| Crystal | System | Functional | m_h* (harmonic average over directions) [m_e] | E_strained − E_unstrained [meV/atom] | Uniaxial stress (tension positive) [GPa] | experiment |
|---|---|---|---|---|---|---|
| indium phosphide | -2.25% strain applied along the [001] axis | PBEsol | 0.106 | 2.239 | -1.212 | unstrained InP (F-43m): hole mass 0.6 m_e (298 K, density-of-states) |